Calculated properties

Formula  System  Theory  Remark  Energy of the broken-symmetry singlet relative to the triplet [kJ/mol]
gaseous Sb(NMe2)  -  PBE0-D3(BJ)  a ground state's spin is unsure  11.1
gaseous WHF3  -  ωB97M-V//PBE0-D3(BJ)  -  36.5
gaseous IrI  -  r2SCAN-D4//PBE0-D3(BJ)  spin-orbit coupling is treated only roughly  35.0
gaseous WOCl2  -  ωB97M(2)//PBE0-D3(BJ)  a ground state's spin is unsure  2.5
gaseous IrHBr2  -  ωB97M-V//PBE0-D3(BJ)  -  21.0
gaseous [V(NMe2)4]2  -  PBE0-D3(BJ)  a ground state's spin is unsure  0.0
gaseous [V(OH)4]2  -  ωB97M(2)//PBE0-D3(BJ)  a ground state's spin is unsure  0.1
gaseous Ru(dmae)2  dmae: 2-dimethylaminoethoxo  ωB97M-V//PBE0-D3(BJ)  a ground state's spin is unsure  8.8
gaseous MoCl4(NCMe)2  NCMe: acetonitrile  ωB97M-V//PBE0-D3(BJ)  -  31.8
gaseous Ni(nacnac)2  nacnac: N,N'-dimethyl-2,4-pentanediiminato  r2SCAN-D4//PBE0-D3(BJ)  -  23.1
gaseous [W(OH)5]2  -  ωB97M-V//PBE0-D3(BJ)  a ground state's spin is unsure  0.1